Q: What does DD-r2SCANH give for K2PdF3Cl (Amm2)?
A: The theoretical band gap is 5.72 eV.

Task: estimate the OFR2 result for Li2SrCrO4 (I-42m).
Answer: theoretical band gap 1.50 eV

Task: estimate the DFT-HSE06 result for MnAl6 (Cmcm) (under +1.2% shear between [001] and [100]).
Answer: theoretical band gap 0.00 eV
When unstrained MnAl6 (Cmcm) is measured, the band gap is 0 eV (metallic, no gap).

Q: What does DFT-HSE06 give for Cs2CaMn2Te4 (C2/m) (+2.4% biaxial strain in the (010) plane, other dimensions held)?
A: The theoretical band gap is 2.81 eV.

Q: What does DFT (LDA) give for Nb2V2Si3 (C2/m)?
A: The theoretical band gap is 0.00 eV.

Task: estimate the PBEsol+DMFT result for CoReAs2 (P63/mmc).
Answer: theoretical band gap 0.00 eV

Q: What does HSE03 give for Pd3In (Pm-3m) (uniaxial strain ∥ [111]: +1.6%, transverse dimensions constant)?
A: The theoretical band gap is 0.00 eV.

Q: What does CAM-B3LYP give for NaIn3P2Te2 (P-4m2) (cell parameters taken from AgIn3P2Te2)?
A: The theoretical band gap is 4.26 eV.